DFT results

Task: estimate the DFT (PBEsol) result for Zn-site Ni in ilmenite-type ZnSiO3 (space group R-3) (1 in 8).
Answer: net spin magnetization integrated over the cell 2 μ_B and maximum spin magnetic moment on a single atom 1.573 μ_B

Q: What does DFT (r2SCAN) give for a neutral As vacancy (site 2 of 3) in InAl7P5As3 (space group Cm) (32-atom cell)?
A: The net spin magnetization integrated over the cell is 0.972 μ_B and the maximum spin magnetic moment on a single atom is 0.075 μ_B.

Q: What does DFT (LDA) give for the neutral Cl self-interstitial in LiZnCl3 (space group C2/m) (30-atom cell) (remark: doubtful)?
A: The net spin magnetization integrated over the cell is 1 μ_B and the maximum spin magnetic moment on a single atom is 0.405 μ_B.

Q: What does DFT (r2SCAN) give for neutral Cr on the Al site in CrAl (space group Fd-3m) (32-atom cell) (remark: doubtful)?
A: The net spin magnetization integrated over the cell is 2.999 μ_B and the maximum spin magnetic moment on a single atom is 3.215 μ_B.

Q: What does AM05 give for vanadium-site Au in scheelite-type LuVO4 (space group I41/a) (12.5% Au) (remark: doubtful: the cell's symmetry or starting geometry may have kept it from a lower structure)?
A: The net spin magnetization integrated over the cell is 2 μ_B and the maximum spin magnetic moment on a single atom is 0.492 μ_B.

Q: What does N12 give for Se-site Bi (site 1 of 3) in Ag3PSe4 (space group Pmn21) (1 in 16) (remark: doubtful)?
A: The net spin magnetization integrated over the cell is 0.486 μ_B and the maximum spin magnetic moment on a single atom is 0.110 μ_B.

Q: What does N12 give for Cu-site Ni in Cu2ZnSiS2Se2 (space group C2) (1 in 8)?
A: The net spin magnetization integrated over the cell is 1 μ_B and the maximum spin magnetic moment on a single atom is 0.616 μ_B.

Task: estimate the TM result for Zn-site Rh in stannite-type Cu2ZnSnS4 (1 in 4) (remark: doubtful).
Answer: net spin magnetization integrated over the cell 0.111 μ_B and maximum spin magnetic moment on a single atom 0.057 μ_B

Q: What does DFT (LDA) give for Co substituting for Ag in AgAlS2 (space group P3m1) (11.1% Co)?
A: The net spin magnetization integrated over the cell is 2 μ_B and the maximum spin magnetic moment on a single atom is 1.602 μ_B.

Q: What does DFT (PBEsol) give for a neutral missing Sc atom (site 1 of 2) in Sc2ZnVO6 (space group P1) (30-atom cell)?
A: The net spin magnetization integrated over the cell is 0.000 μ_B and the maximum spin magnetic moment on a single atom is 0.000 μ_B.

Q: What does DFT (PBEsol) give for neutral Cd on the Po site in CdPo (space group F-43m) (32-atom cell) (remark: doubtful: the moment doesn't fit the electron count, so bands are partly filled on this k-mesh)?
A: The net spin magnetization integrated over the cell is 0.591 μ_B and the maximum spin magnetic moment on a single atom is 0.054 μ_B.

Q: What does DFT (LDA) give for Ba-site Y in NaBaCoH6 (space group F-43m) (1 in 4) (remark: doubtful: differences from other cells or methods may come from unequal k-meshes, smearings or other settings)?
A: The net spin magnetization integrated over the cell is 0.000 μ_B and the maximum spin magnetic moment on a single atom is 0.000 μ_B.

Q: What does DFT (LDA) give for Fe-site Mn in FeAsO4 (space group C2) (1 in 4)?
A: The net spin magnetization integrated over the cell is 1 μ_B and the maximum spin magnetic moment on a single atom is 4.006 μ_B.

Q: What does r²SCAN+D3(BJ) give for Zn-site Re in beta-ZnMoO4 (1 in 4)?
A: The net spin magnetization integrated over the cell is 1 μ_B.

Q: What does HISS give for Re substituting for In (3-fold site) in In3Se4 (space group R-3m) (1 in 12) (remark: doubtful: the k-mesh, or the interpolation on it, may be too coarse)?
A: The net spin magnetization integrated over the cell is 2.718 μ_B and the maximum spin magnetic moment on a single atom is 2.036 μ_B.

Task: estimate the DFT (PBEsol) result for a neutral O interstitial defect in L10 CoNi (32-atom cell) (remark: doubtful).
Answer: net spin magnetization integrated over the cell 36.68 μ_B

Task: estimate the DFT (LDA) result for Zn substituting for Ag (site 1 of 2) in Ag2SiS3 (space group Cc) (1 in 12) (remark: doubtful: the moment doesn't fit the electron count, so bands are partly filled on this k-mesh).
Answer: net spin magnetization integrated over the cell 0.889 μ_B and maximum spin magnetic moment on a single atom 0.156 μ_B

Q: What does hybrid DFT (HSE06) give for a neutral missing S atom (site 2 of 7) in a sheet of Hf4S7Se (36-atom cell) (remark: doubtful)?
A: The net spin magnetization integrated over the cell is 0.500 μ_B and the maximum spin magnetic moment on a single atom is 0.072 μ_B.

Task: estimate the r²SCAN+D3(BJ)-ATM result for S-site Bi (site 1 of 4) in RbSbS2 (space group P-1) (1 in 16).
Answer: net spin magnetization integrated over the cell 1 μ_B and maximum spin magnetic moment on a single atom 0.448 μ_B

Q: What does r²SCAN+rVV10 give for vanadium-site Cr in V2CdCl6 (space group C2/m) (1 in 6) (remark: not the ground state)?
A: The net spin magnetization integrated over the cell is 19 μ_B and the maximum spin magnetic moment on a single atom is 3.633 μ_B.

Q: What does DFT (PBEsol) give for Mg-site Cr in cubic Mg2Si (1 in 32)?
A: The net spin magnetization integrated over the cell is 4 μ_B and the maximum spin magnetic moment on a single atom is 3.425 μ_B.

Q: What does DFT (r2SCAN) give for Ni substituting for Co in CoCuF6 (space group R-3) (1 in 4) (remark: doubtful)?
A: The net spin magnetization integrated over the cell is 5.436 μ_B and the maximum spin magnetic moment on a single atom is 3.077 μ_B.

Q: What does DFT (PBEsol) give for Cu-site Hg in K2NaCuF6 (space group Fm-3m) (1 in 4)?
A: The net spin magnetization integrated over the cell is 7 μ_B and the maximum spin magnetic moment on a single atom is 1.118 μ_B.

Task: estimate the hybrid DFT (HSE06) result for a neutral missing Fe atom in Ba3NbFe2O9 (space group P-3m1) (30-atom cell).
Answer: net spin magnetization integrated over the cell 10 μ_B and maximum spin magnetic moment on a single atom 3.486 μ_B